cubic CaF2, interstitial H atom paired with an interstitial H atom, defect charge 0, local symmetry D3d by PBEsol at r2SCAN's lattice -> bond length H-H (at the defect) 0.753 Å
silicon dangling bond backed by one germanium, one oxygen and one silicon atom near the interface of HfO2/SiO2 on Si0.5Ge0.5(001) strained to the silicon lattice, 0.7 Å into the Si0.5Ge0.5 from interface 1, the upper (001) face of Si0.5Ge0.5 against SiO2, total charge 0, reaction: Si• + NH3 → Si-NH2 + H by r2SCAN+rVV10 + transition-state theory with a kT/h prefactor (remark: one path at one site in one model; the released atom ends up bonded, not free; not checked against measurements) -> log10 of the zero-point-corrected forward rate per second (at 125 °C) -19.2, log10 of the zero-point-corrected forward rate per second (at 400 °C) -5.8, log10 of the zero-point-corrected reverse rate per second (at 125 °C) -4.8, log10 of the zero-point-corrected reverse rate per second (at 400 °C) 2.7
In-Ga-Zn oxide (amorphous, 10:1:1 metal atomic ratio), O atom (of those within 4 Å) whose 1s level changes most at an O vacancy holding one H (charge +1) by DFT-r2SCAN (remark: such values missed their lab check; a learned potential made the glass; some sites aren't minima in HSE06) -> size of the quadrupole coupling C_Q of ¹⁷O (mean over 21 sites) 3.42 MHz, size of the quadrupole coupling C_Q of ¹⁷O (lowest of 21 sites) 1.37 MHz, size of the quadrupole coupling C_Q of ¹⁷O (highest of 21 sites) 5.88 MHz, scatter (1σ) of the size of the quadrupole coupling C_Q of ¹⁷O (over 21 sites) 1.61 MHz, size of the quadrupole coupling C_Q of ¹⁷O (mean over the 7 sites where it's bonded to 3 In) 4.97 MHz, size of the quadrupole coupling C_Q of ¹⁷O (mean over the 4 sites where it's bonded to 4 In) 2.24 MHz
cubic Nb [Im-3m, No. 229], interstitial Ir atom by PBEsol on r2SCAN geometries (remark: not checked against measurements) -> solution energy (against bulk Ir) 2.29 eV
bare Ir(111) surface, band of the C-C stretch of CH3 bonded to C (mixed with the bend of CH bonded to two C and Ru; one mode per cell) at the reacting site after the step Ru(EtCp)2 → C14H17Ru* + H* (Ru(EtCp)2 dissociates at a C-H bond of an ethyl's CH3), 1.0 nm² supercell by r2SCAN+rVV10 (remark: the product may have lower forms) -> mean length of the stretching bonds 1.530 Å, Cartesian force constant between the bond's two atoms (along the bond) 17.1 eV/Å², share of the named motion in the band 44 %
sinoite (Si2N2O), substitutional B impurity at the Si site paired with a substitutional C impurity at the N site, charge -1, spin 1/2, about C1 symmetry, nucleus: B with 1 O at 1.49 Å, 2 N at 1.60 Å and 1 C at 1.63 Å, part of the defect, 1.63 Å from the atom with the most spin by DFT-HSE06 (remark: in a test radical the isotropic part was over 25% off the all-electron value) -> isotropic ¹¹B hyperfine coupling a -23.0 MHz, axial ¹¹B hyperfine coupling b (A∥ = a + 2b) 1.51 MHz
clean m-HfO2(001), surface O atom (bonded to 2 Hf, and to B of the adsorbate; 0.2 Å above the adsorbate-free surface's top heavy atom) beside reacted B2H6 (split into BH2 (on Hf and O) and BH4 (on Hf)), areal coverage of 0.95 per square nanometer by PBEsol ΔSCF on r2SCAN+rVV10 geometries (remark: its lab check passed, but had no case like this; the surface is metastable, as it has a lower form; other products may be lower) -> core-level O 1s binding energy (from the vacuum level of the adsorbate-free surface, calibrated to one measured line) 537.63 eV, core-level O 1s binding-energy shift (relative to the substrate's own line) 1.45 eV
pristine Al(111), C atom (bonded to 3 H and Si; one of 2 alike) of intact adsorbed SiMe2(NMe2)2, areal coverage of 0.91 per square nanometer by r2SCAN ΔSCF on r2SCAN+rVV10 geometries (remark: its lab check passed, but had no case like this; the hole is probably overscreened in this small cell) -> core-level C 1s binding energy (from the Fermi level, calibrated to one measured line) 285.06 eV
one C atom on free-standing pristine monolayer h-BN by rev-vdW-DF2 on r2SCAN+rVV10 geometries (remark: barely checked against measurements; a lower state that displaces an atom of the sheet isn't counted) -> binding energy (at its deepest site, against the free atom, positive if bound) 1.15 eV
isolated Nb(ads) at step B (triangular microfacet) of Pt(111) by DFT-PBEsol (remark: the adatom is metastable, as it's lower once it enters or rearranges the surface) -> energy at the step's foot relative to the terrace -1.268 eV
the reaction SiCH3* + H* → CH4* + Si* on Si-terminated tetragonal MoSi2(112) precovered with 14.5 O per nm², 1.24 nm² cell by harmonic transition-state theory on RPBE//rev-vdW-DF2 (remark: the surface itself rearranges; the layer rearranges into a higher form than its reference, and a lower one may exist; the layer has a lower arrangement that the search missed; may include a further rebuilding of the surface) -> log10 of the backward rate constant in s⁻¹ (300 °C, per site at unit coverages) -6.2
corundum (Al2O3), interstitial Ir atom, charge 0, spin 1/2, about C1 symmetry, nucleus: Al with 5 O at 1.80 to 2.02 Å, 2.4 Å from the atom with the most spin by DFT-HSE06 (remark: this charge is never the stable one; the isotropic part lacks core polarization) -> principal ²⁷Al hyperfine value (smallest in size) -20.3 MHz, principal ²⁷Al hyperfine value (middle in size) -21.2 MHz, principal ²⁷Al hyperfine value (largest in size) -22.3 MHz